Formula & System & Theory & Result \\
\hline
gas-phase Rh(Me-amd)(CO)2 + O -> Rh(CH3NC(CH2)NCH3)(CO)2 + OH & Me-amd: N,N'-dimethylacetamidinate & ωB97X-D3(BJ) & ΔS‡(298 K, 1 bar) from separated reactants on the triplet surface -162.4 J/(mol K); ZPE correction to ΔH‡ (triplet surface, relative to separated reactants) -9.1 kJ mol⁻¹ \\
gas-phase ligand exchange Al(CH3)2Cl + Si(CH3)3(N(CH3)2) → Al(N(CH3)2)(CH3)2 + SiCl(CH3)3 & - & ωB97X-D3(BJ) & molar activation entropy from infinitely separated reactants along the singlet reaction path at 1 bar and 298 K -227.2 J/(mol K); ΔE_ZPE (singlet TS minus separated reactants) 10.4 kJ mol⁻¹ \\